Computed values

[r2SCANh] alpha-zirconium nitride iodide: formation energy = -1.68 eV/atom
[PBE] Mo4HfSi3 (space group I4/mcm): formation energy = -0.34 eV/atom
[HSE06] ReTiBa2O6 (space group Fm-3m): formation energy = -2.69 eV/atom
[PBE] Sc10GaO9 (space group R-3m): formation energy = -2.65 eV/atom